(101)-oriented α-cristobalite SiO₂ with a single-silanol surface concentration of 4.9 × 10¹⁴ cm⁻², C atom (in C12H15Hf; bonded to 3 C and Hf; one of 2 alike) of the adsorbed product of the step O-Hf(MeCp)2(OMe)* → O-HfH(MeCp)2* + H2C=O (earlier: Hf(MeCp)2Me(OMe) binds at O-H and loses Me as CH4), adsorbed at an areal density of 0.61/nm²; r2SCAN ΔSCF on r2SCAN+rVV10 geometries (remark: not checked against measurements; the product may have lower forms); core-level C 1s binding-energy shift (relative to C bonded to 3 C and Hf in gaseous Hf(MeCp)2Me(OMe)): 0.56 eV; initial-state part of the C 1s shift (relative to C bonded to 3 C and Hf in gaseous Hf(MeCp)2Me(OMe)): 1.05 eV; final-state (screening) part of the C 1s shift (relative to C bonded to 3 C and Hf in gaseous Hf(MeCp)2Me(OMe)): -0.49 eV